Simulation summary

the Wulff shape of brookite (Pbca) TiO2, long axis a, with water at a chemical potential of -1.0 eV from a free molecule's energy at 0 K, built from the faces (001), (010), (100), (111), (210) by r2SCAN+rVV10 (remark: not checked against measurements) → fraction of the total facet area that is (210) 40 %, fraction of the total facet area that is (111) 50 %, fraction of the total facet area that is (001) 6 %, fraction of the total facet area that is (010) 4 %, fraction of the total facet area that is (100) 0.0 %